Calculated properties

Calculations on Si-terminated Mo3Si(110) with an adlayer of SiH3 (slab area 1.35 × 10⁻¹⁴ cm² per cell) with rev-vdW-DF2 (remark: lies above a mixture of thinner and denser layers in rev-vdW-DF2) yield a Φ(θ = 7.4 nm⁻²) of 4.59 eV and a Δq_Bader per adsorbate (mean, negative for electron gain) at 7.4 nm⁻² of -0.14 e. Calculations on CH3CH(CH2)CH3 on Al3Sc(111) with mixed Al/Sc termination (slab area 1.16 × 10⁻¹⁴ cm² per cell) with rev-vdW-DF2 yield a Φ(θ = 0.9 nm⁻²) of 3.99 eV, a Δq_Bader per adsorbate (mean, negative for electron gain) at 0.9 nm⁻² of -0.74 e, a Φ(θ = 1.7 nm⁻²) of 3.98 eV, a Δq_Bader per adsorbate (mean, negative for electron gain) at 1.7 nm⁻² of -0.77 e, a Φ(θ = 2.6 nm⁻²) of 3.82 eV and a Δq_Bader per adsorbate (mean, negative for electron gain) at 2.6 nm⁻² of -0.77 e. Calculations on a pseudomorphic Al film on Pt(110) (2 atomic layers thick) with r²SCAN+rVV10 (remark: the program warned about an electronic state; the slab's magnetism may be an artefact) yield a surface work function of 4.47 eV, a shortest distance between the first layer and substrate Pt atoms of 2.55 Å, a Bader partial charge per atom in the first layer of 1.77 e and a size of the outermost atomic layer's Hirshfeld spin moment, per atom of 0.00 Bohr magnetons. Calculations on a single Ni adatom on suspended graphene with a six-atom vacancy formed by removing one hexagonal ring (landing site, 66 atoms in the sheet supercell) with r²SCAN+rVV10 yield a work function on the side with the atom of 4.92 eV. With rev-vdW-DF2, we obtain for an adlayer of atomic H on Mo/N-terminated β-Mo2N(001) (1.08 nm² cell) (remark: at best metastable in rev-vdW-DF2) a Φ(θ = 16.7 nm⁻²) of 5.90 eV, a Δq_Bader per adsorbate (mean, negative for electron gain) at 16.7 nm⁻² of -0.28 e, a Φ(θ = 20.4 nm⁻²) of 5.94 eV, a Δq_Bader per adsorbate (mean, negative for electron gain) at 20.4 nm⁻² of -0.22 e, a Φ(θ = 22.2 nm⁻²) of 5.37 eV and a Δq_Bader per adsorbate (mean, negative for electron gain) at 22.2 nm⁻² of -0.17 e. With r²SCAN+rVV10, we obtain for a pseudomorphic Nb film on Ir(100) (2 atomic layers thick) a surface work function of 4.76 eV, a shortest distance between the first layer and substrate Ir atoms of 2.83 Å, a Bader partial charge per atom in the first layer of 0.69 e, a size of the outermost atomic layer's Hirshfeld spin moment, per atom of 0.00 Bohr magnetons and a top-layer d-band centroid relative to the Fermi energy of 0.94 eV. With rev-vdW-DF2, we obtain for an adlayer of CH3O on Hf/N-terminated HfN(100) (1.03 nm² cell) (remark: the surface itself rearranges; the program warned about an electronic state) a Φ(θ = 11.7 nm⁻²) of 3.01 eV and a Δq_Bader per adsorbate (mean, negative for electron gain) at 11.7 nm⁻² of -0.62 e. Calculations on initially clean NiSi(010) (Pnma setting, b the shortest axis) after adsorption of 7.1 H/nm² (periodic surface cell, 1.13 nm² in area) with rev-vdW-DF2//r²SCAN+rVV10 (remark: a rebuilt layer, which a real surface needn't reach; the starting surface has a lower form) yield an electron work function of 5.04 eV and a work function change upon surface modification of 0.17 eV.